GdPdSc [No. 189]; DFT (PBE); theoretical density: 7.24 g/cm³; ΔE vs. competing phases: 28 meV/atom; cohesive energy E<sub>c</sub>: 4.44 eV atom⁻¹; total density of states (TDOS) at E<sub>F</sub>: 1.35 per eV per atom